First-principles data

crystal; case; functional; remark; result
germanium vacancy close to the interface between SiO2 and Si0.75Ge0.25(001) strained to the Si lattice constant; 2.1 Å into Si0.75Ge0.25 from interface no. 1, site having 1 Ge and 3 Si atoms as bonding partners; HISS; "one site in one model; the defect moves or rebonds away from this site; includes a wider rearrangement of the stack; not converged with the cell's size; the same calculation in HSE06 missed its lab check"; effective correlation energy U (charge +1) 0.27 eV
fluorinated wurtzite ZnO(0001) (5.6 bridging F/nm²) after adsorption of 7.4 HF/nm²; removal of one surface atom as ZnF2(g), 1.08 nm² supercell; rev-vdW-DF2//r2SCAN+rVV10; "not checked against measurements; a rebuilt layer, which a real surface needn't reach; an upper bound; the polar slab has an unscreened field"; removal energy (at the easiest site found, with any ligands taken from the surface) 2.87 eV
W(110) (clean surface); ordered monolayer of the amine C12H27N (R-NH2 → RNH2*, R = dodecyl); BEEF-vdW on rev-vdW-DF2 geometries; this kind of calculation missed its lab check; packing density with the lowest energy per molecule (out of 3.54, 4.04 and 4.72) 4.72 molecules/nm²
cation-terminated In0.5Ga0.5As(001) capped with Al2O3; "O atom (bonded to 2 Al at 1.73 to 1.82 Å with an angle of 134°; 2.7 Å into the amorphous Al2O3 from the interface) in a stack"; PBEsol ΔSCF on HSE06 geometries; "atoms' shifts narrowly missed their lab check; one small model of the interface; the alloy is an ordered stand-in"; "core-level O 1s binding-energy shift (relative to the mean line inside the amorphous Al2O3) -1.33 eV; initial-state part of the O 1s shift (relative to the mean line inside the amorphous Al2O3) -0.81 eV; final-state (screening) part of the O 1s shift (relative to the mean line inside the amorphous Al2O3) -0.52 eV"